Calculated properties

Calculations on N at the Σ3 (112)[1-10] symmetric tilt grain boundary in fcc Ir (interstitial, 2.76 solute atoms per nm²) with PBEsol + Landauer transport (remark: the same calculation in r2SCAN missed its lab check on pure metals' clean boundaries; the solute changed the boundary's structure; may not be converged) yield a RA_doped − RA_clean of -0.041 fΩ m², a RA product of 0.521 fΩ m², a mean electron reflection probability of 51.1 % and a conductance per area from the Landauer formula of 0.9804 ×10¹⁵ S/m². With PBEsol + Landauer transport, we obtain for Ag solutes at the symmetric Σ3 (111)[1-10] tilt boundary in bcc W (solute in place of W, solute density per area 1.44 nm⁻²) (remark: the same calculation in r2SCAN missed its lab check on pure metals' clean boundaries; the functionals differ widely on the added resistance; may not be converged) a RA_doped − RA_clean of -0.18 fΩ m², a RA product of 1.23 fΩ m², a mean electron reflection probability of 53.4 % and a conductance per area from the Landauer formula of 0.4331 ×10¹⁵ S/m². Calculations on Co substituting for Ni at the Σ5 (210)[001] symmetric tilt grain boundary in CsCl-type NiAl (1.36 solute atoms per nm²) with PBEsol + Landauer transport (remark: the same calculation in r2SCAN missed its lab check on pure metals' clean boundaries; the solute hardly binds there; the solute's site lies off the boundary plane; what a magnetic solute adds depends strongly on the functional; the functionals differ on the solute's moment; may not be converged; its magnetic state is unsure) yield a RA_doped − RA_clean of 0.068 fΩ m², a RA product of 0.851 fΩ m², a mean electron reflection probability of 46.6 % and a conductance per area from the Landauer formula of 0.5468 ×10¹⁵ S/m². With LAK + Landauer transport, we obtain for Ag at the Σ7 (321)[-111] symmetric tilt grain boundary in bcc Mo (substituting for Mo, 2.69 solute atoms per nm²) (remark: the same calculation in r2SCAN missed its lab check on pure metals' clean boundaries; the solute changed the boundary's structure; may not be converged) a RA_doped − RA_clean of 0.14 fΩ m², a RA product of 0.942 fΩ m², a mean electron reflection probability of 51.9 % and a conductance per area from the Landauer formula of 0.5510 ×10¹⁵ S/m². With LAK + Landauer transport, we obtain for Ta substituting for Al at the Σ3 (111)[1-10] symmetric tilt grain boundary in CsCl-type RuAl (3.24 solute atoms per nm²) (remark: the same calculation in r2SCAN missed its lab check on pure metals' clean boundaries; the solute hardly binds there; the solute's site lies off the boundary plane; may not be converged) a RA_doped − RA_clean of -0.1 fΩ m², a RA product of 1.43 fΩ m², a mean electron reflection probability of 66.5 % and a conductance per area from the Landauer formula of 0.4646 ×10¹⁵ S/m². With PBEsol + Landauer transport, we obtain for substitutional W (Si site) at the (101) twin boundary of NiSi in the MnP structure (with 1.98 solute atoms per square nanometre) (remark: the same calculation in r2SCAN missed its lab check on pure metals' clean boundaries; a lower structure may exist; may not be converged) a RA_doped − RA_clean of 0.74 fΩ m², a RA product of 2.35 fΩ m², a mean electron reflection probability of 59.8 % and a conductance per area from the Landauer formula of 0.2544 ×10¹⁵ S/m².